Calculated properties

B5N3PAs (Imm2) ((100) plane strained biaxially by +3%) was studied in mBEEF, where its E(ε) − E(0) equals 26.97 meV atom⁻¹ and its mean biaxial stress (tension positive) equals 17.05 GPa. Rb5CuSbAs (R3m) was studied in rev-vdW-DF2, where its K_0 equals 16 GPa. Mg2Ni3PdAl2 (I4mm) was studied in PBEsol, where its density of states within about 0.4 eV of the Fermi energy equals 0.464 states/eV per atom, its shear modulus (VRH average) equals 48.15 GPa, its Hill Young's modulus E_H equals 127.7 GPa, its frequency of the highest optical mode at Γ in the computed cell equals 354.6 cm^-1, its mixing enthalpy with respect to P4/mmm MgNi2Al and P4/mmm MgPd2Al equals 10.95 meV atom⁻¹ and its ν (Hill average) equals 0.326. AuAsO4 (I-4) was studied in RPA@r2SCAN, where its heat of formation equals -0.77 eV atom⁻¹.